Computed values

Q: What does PBE give for hexagonal gallium monophosphide(10-10) (13.4-Å-thick slab)?
A: The ionisation energy is 5.2 eV.
In experiments on GaP (F-43m), the ionisation energy is 6.01 eV.

Q: What does PBEsol give for a sheet of ScAgP2S6 [P-31c] (2 layers)?
A: The ionisation energy is 6.1 eV.

Task: estimate the PBEsol result for Sr3AlN3(0001) [P63/m, hexagonal] (5.3-Å-thick slab).
Answer: ionisation energy 3.3 eV

Task: estimate the WC result for 2H-carborundum(10-10) (16.0 Å thick hydrogen-passivated film).
Answer: ionisation energy 4.9 eV

Q: What does PBE give for the (110) surface of AlSb [F-43m] (13.1 Å film)?
A: The ionisation energy is 4.7 eV.
In the lab, it shows an ionisation energy of 5.15 eV (single crystal, (110) face, photoelectric threshold).

Task: estimate the PBEsol result for the (11-20) surface of InAlPSb [R3m] (4.3 Å film).
Answer: ionisation energy 5.3 eV

Q: What does PBE0@PBE give for a 2D slab of 4H-stannic sulfide (2L)?
A: The ionisation energy is 7.6 eV.
Measurements on SnS2 (P-3m1) find an ionisation energy of 6.44 eV (single crystal, 300 K, slight surface contamination, possible band bending, XPS).

Q: What does PBE give for ordered Si0.5Ge0.5O2(110) [C2221, orthorhombic] (5.0-Å-thick slab) (remark: doubtful: the cells may differ in a second way, such as a distortion that only some of them made, so their differences needn't come from the stated change)?
A: The ionisation energy is 8.5 eV.

Task: estimate the PBE result for a thin film exposing the (010) face of InAl2P3 (around 12 Å thick, {110} surface in the parent cubic setting, substitutional As on the outermost P sites).
Answer: ionisation energy 5.3 eV

Q: What does LDA give for Ga2AlAs2Sb(010) [Cm, monoclinic] (8.4-Å-thick slab)?
A: The ionisation energy is 5.0 eV.

Q: What does r2SCAN give for the (010) surface of TaNbP2 [Pc] (14.1 Å film)?
A: The ionisation energy is 4.0 eV.

Q: What does WC give for beta-trigermanium tetranitride(0001) (4.6-Å-thick slab)?
A: The ionisation energy is 6.0 eV.